First-principles data

r2SCAN+rVV10//rev-vdW-DF2 run on reaction MoH2Cp2(g) + 9 O2(g) → Mo(s) + 8 CO2(g) + 2 CO(g) + 6 H2(g) (remark: this method missed its lab check, putting depositions too far uphill) finished: electronic reaction energy = -33.15 eV, reaction free energy with each gas at 1 bar (200 °C) = -37.42 eV, reaction free energy with each gas at 1 bar (300 °C) = -38.16 eV, reaction free energy with each gas at 1 bar (400 °C) = -38.91 eV
r2SCAN+rVV10//rev-vdW-DF2 run on process that consumes TiF4(g) and 3 Si2H6(g) to deposit TiSi2(s) and evolve SiF4(g), 3 H2(g) and 3 SiH4(g) (remark: this method missed its lab check, putting depositions too far uphill) finished: electronic reaction energy = -2.00 eV, reaction free energy with each gas at 1 bar (200 °C) = -3.27 eV, reaction free energy with each gas at 1 bar (300 °C) = -3.51 eV, reaction free energy with each gas at 1 bar (400 °C) = -3.74 eV
rev-vdW-DF2 run on the reaction WBr5(g) + 5/2 HCOOH(g) → W(s) + 5/2 CO2(g) + 5 HBr(g) (remark: this method missed its lab check, putting depositions too far uphill) finished: electronic reaction energy = 0.95 eV, reaction free energy with each gas at 1 bar (200 °C) = -1.95 eV, reaction free energy with each gas at 1 bar (300 °C) = -2.44 eV, reaction free energy with each gas at 1 bar (400 °C) = -2.93 eV
RPBE//rev-vdW-DF2 run on reaction Ir(EtCp)(chd)(g) → Ir(s) + cyclo[C(CHCH3)CHCHCHCH](g) + C6H6(g) + 3/2 H2(g), chd: 1,3-cyclohexadiene (remark: this method missed its lab check, putting depositions too far uphill) finished: electronic reaction energy = 0.16 eV, reaction free energy with each gas at 1 bar (200 °C) = -2.00 eV, reaction free energy with each gas at 1 bar (300 °C) = -2.37 eV, reaction free energy with each gas at 1 bar (400 °C) = -2.74 eV
optB88-vdW//rev-vdW-DF2 run on reaction Ru(PhEt)(chd)(g) + O3(g) → Ru(s) + PhEt(g) + C6H6(g) + O2(g) + H2O(g), PhEt: ethylbenzene, chd: 1,3-cyclohexadiene (remark: this method missed its lab check, putting depositions too far uphill) finished: electronic reaction energy = -4.86 eV, reaction free energy with each gas at 1 bar (200 °C) = -6.45 eV, reaction free energy with each gas at 1 bar (300 °C) = -6.78 eV, reaction free energy with each gas at 1 bar (400 °C) = -7.10 eV
RPBE//rev-vdW-DF2 run on the reaction Rh(C2H4)2(acac)(g) + 7 NH3(g) → Rh(s) + 7 HCN(g) + 2 CO(g) + 29/2 H2(g), acac: acetylacetonate (remark: this method missed its lab check, putting depositions too far uphill) finished: electronic reaction energy = 16.57 eV, reaction free energy with each gas at 1 bar (200 °C) = 3.31 eV, reaction free energy with each gas at 1 bar (300 °C) = 1.25 eV, reaction free energy with each gas at 1 bar (400 °C) = -0.85 eV
rev-vdW-DF2 run on reaction Co(EtCp)2(g) + 28 H2O(g) → Co(s) + 14 CO2(g) + 37 H2(g) (remark: this method missed its lab check, putting depositions too far uphill) finished: electronic reaction energy = 13.23 eV, reaction free energy with each gas at 1 bar (200 °C) = -4.39 eV, reaction free energy with each gas at 1 bar (300 °C) = -6.70 eV, reaction free energy with each gas at 1 bar (400 °C) = -9.11 eV
rev-vdW-DF2 run on reaction Cu(hfac)(vtms)(g) + [AlI3]2(g) + 2 H2(g) → CuAl(s) + Al(hfac)I2(g) + vtms(g) + 4 HI(g), hfac: hexafluoroacetylacetonate, vtms: vinyltrimethylsilane, SiC5H12 (remark: this method missed its lab check, putting depositions too far uphill) finished: electronic reaction energy = 2.32 eV, reaction free energy with each gas at 1 bar (200 °C) = 0.67 eV, reaction free energy with each gas at 1 bar (300 °C) = 0.37 eV, reaction free energy with each gas at 1 bar (400 °C) = 0.07 eV
rev-vdW-DF2 run on reaction Ti(CH3CH(CH3)O)4(g) + 1/2 [AlI3]2(g) + 3/2 H2(g) → TiAl(s) + 2 CH3CH(CH3)OH(g) + 2 CH3C(CH3)O(g) + 3 HI(g) (remark: this method missed its lab check, putting depositions too far uphill) finished: electronic reaction energy = 8.15 eV, reaction free energy with each gas at 1 bar (200 °C) = 4.76 eV, reaction free energy with each gas at 1 bar (300 °C) = 4.12 eV, reaction free energy with each gas at 1 bar (400 °C) = 3.49 eV
optB88-vdW//rev-vdW-DF2 run on reaction Co(acac)3(g) + 3/2 Al(CH3)2Cl(g) → CoAl(s) + 1/2 AlCl3(g) + 9/2 C2H4(g) + 6 CO(g) + 3 CH4(g), acac: acetylacetonate (remark: this method missed its lab check, putting depositions too far uphill) finished: electronic reaction energy = 8.14 eV, reaction free energy with each gas at 1 bar (200 °C) = -0.91 eV, reaction free energy with each gas at 1 bar (300 °C) = -2.61 eV, reaction free energy with each gas at 1 bar (400 °C) = -4.28 eV
optB88-vdW//rev-vdW-DF2 run on reaction 3 Al(CH3CH(CH2)CH3)3(g) + Ni(CH2CHCH2)2(g) → NiAl(s) + 2 Al(CH3CH(CH2)CH3)2(CH2CHCH2)(g) + 5 CH3C(CH2)CH3(g) + 5/2 H2(g) (remark: this method missed its lab check, putting depositions too far uphill) finished: electronic reaction energy = 1.51 eV, reaction free energy with each gas at 1 bar (200 °C) = -3.06 eV, reaction free energy with each gas at 1 bar (300 °C) = -3.87 eV, reaction free energy with each gas at 1 bar (400 °C) = -4.69 eV
optB88-vdW//rev-vdW-DF2 run on reaction 5 Ti(CH3)2Cp2(g) + 3/2 Si3H8(g) → Ti5Si3(s) + 10 CpH(g) + 5 C2H4(g) + 3 H2(g) + 3/2 SiH4(g) (remark: this method missed its lab check, putting depositions too far uphill) finished: electronic reaction energy = 8.35 eV, reaction free energy with each gas at 1 bar (200 °C) = -1.14 eV, reaction free energy with each gas at 1 bar (300 °C) = -2.96 eV, reaction free energy with each gas at 1 bar (400 °C) = -4.74 eV
rev-vdW-DF2 run on the reaction 5 Mo(CO)6(g) + 9 SiH2Cl2(g) → Mo5Si3(s) + 6 SiHCl3(g) + 30 CO(g) + 6 H2(g) (remark: this method missed its lab check, putting depositions too far uphill) finished: electronic reaction energy = 21.54 eV, reaction free energy with each gas at 1 bar (200 °C) = 1.53 eV, reaction free energy with each gas at 1 bar (300 °C) = -2.25 eV, reaction free energy with each gas at 1 bar (400 °C) = -5.98 eV
RPBE//rev-vdW-DF2 run on reaction Ni(Me-amd)2(g) + 15/2 O2(g) → Ni(s) + 4 CO2(g) + 4 HCN(g) + 7 H2O(g), Me-amd: N,N'-dimethylacetamidinate (remark: this method missed its lab check, putting depositions too far uphill) finished: electronic reaction energy = -26.63 eV, reaction free energy with each gas at 1 bar (200 °C) = -31.37 eV, reaction free energy with each gas at 1 bar (300 °C) = -32.30 eV, reaction free energy with each gas at 1 bar (400 °C) = -33.23 eV
optB88-vdW//rev-vdW-DF2 run on reaction of gaseous Mo(CO)6 with 2 SiH3N(CH3)2(g) to give solid MoSi2, 2 CH3NCH2(g), 6 CO(g) and 4 H2(g) (remark: this method missed its lab check, putting depositions too far uphill) finished: electronic reaction energy = 6.63 eV, reaction free energy with each gas at 1 bar (200 °C) = 0.19 eV, reaction free energy with each gas at 1 bar (300 °C) = -0.99 eV, reaction free energy with each gas at 1 bar (400 °C) = -2.16 eV
RPBE//rev-vdW-DF2 run on PtF6(g) + 3 (CH3)3CNH2(g) -> Pt(s) + 3 CH3C(CH2)NH2(g) + 3/2 C2H4(g) + 6 HF(g) (remark: this method missed its lab check, putting depositions too far uphill) finished: electronic reaction energy = -3.98 eV, reaction free energy with each gas at 1 bar (200 °C) = -9.12 eV, reaction free energy with each gas at 1 bar (300 °C) = -10.10 eV, reaction free energy with each gas at 1 bar (400 °C) = -11.08 eV